- α-quartz germanium oxide, Y_Ge–F_O center, charge +1, spin 1/2, about C1 symmetry, nucleus: Ge with 4 O at 1.73 to 1.74 Å, 4.41 Å from the atom with the most spin: r2SCAN on HSE06 geometries (remark: the isotropic part lacks core polarization) isotropic ⁷³Ge hyperfine coupling a 1.02 MHz, axial ⁷³Ge hyperfine coupling b (A∥ = a + 2b) -0.02 MHz
- F_O defect in a-In-Ga-Zn-O with a cation ratio of In:Ga:Zn = 1:1:2, at an O site originally bonded to Ga at 1.79 Å, Ga at 1.85 Å, Zn at 1.94 Å, Fermi level at the conduction band minimum, against ½F2 and ½O2: HISS (remark: a learned potential made the glass; not checked against measurements; one site in one model; it settled at another place or with other bonds) formation energy (charge +1) -0.16 eV
- β-gallia, V_O–In_Ga center, charge +1, spin 1/2, on the Ga site with 4 O at a mean 1.84 Å and the O site with 3 Ga at a mean 1.91 Å, about Cs symmetry, nucleus: Ga with 4 O at 1.82 to 1.92 Å, 5.6 Å from the atom with the most spin: HSE06 hybrid DFT (remark: this charge is never the stable one; the isotropic part lacks core polarization) principal ⁶⁹Ga hyperfine value (smallest in size) 26.2 MHz, principal ⁶⁹Ga hyperfine value (middle in size) 26.5 MHz, principal ⁶⁹Ga hyperfine value (largest in size) 29.0 MHz
- SiH2Br2* → SiH2Br* + Br* on Si-terminated ZrSi2(021) (c < a < b): rev-vdW-DF2 (remark: not checked against measurements) reaction energy (each species adsorbed separately) -1.69 eV
- alpha-cristobalite SiO2 (101) surface carrying 4.9 × 10¹⁴ single silanols/cm², band of the Ru-O stretch of O bonded to C and Ru (mixed with the skeletal bend at Ru bonded to four O; one mode per cell) at the reacting site after the step O-Ru(C5H5)* + HCOOH → O-Ru(O2CH)* + CpH (earlier: RuCp2 binds at O-H and loses Cp as CpH), 1.6 nm² cell: r2SCAN+rVV10 (remark: such values missed their lab check in r2SCAN+rVV10; the product may have lower forms; less sure, as it couples to atoms that were held) harmonic wavenumber 407 cm-1, harmonic wavenumber with D in place of H 400 cm-1
- SiMe3Cl adsorbed on hydroxylated monoclinic ZrO2(-111), with 2.3 terminal OH, 2.3 bridging OH and 2.3 H2O per nm², coverage 0.75 per nm², intact: r2SCAN+rVV10 (remark: at best metastable, as a reacted form is lower in r2SCAN+rVV10) deformation energy of the surface 0.07 eV, deformation energy of the adsorbate 0.03 eV, interaction energy of the deformed adsorbate and surface -0.78 eV, nonlocal dispersion term of the adsorption energy -0.36 eV
- NiCl_ad on the NiAl(110) facet terminated by both Al and Ni and already bearing Cl adatoms at an areal density of 7.5 nm⁻², 0.94 nm² cell: rev-vdW-DF2 net Bader charge on the adsorbate -1.02 e, work function change on adsorption 0.76 eV, highest harmonic wavenumber of the adsorbate 423 cm-1
- gaseous Ni(CH3CH(CH3)O)Cp: ωB97X-D3(BJ) dipole moment 1.35 D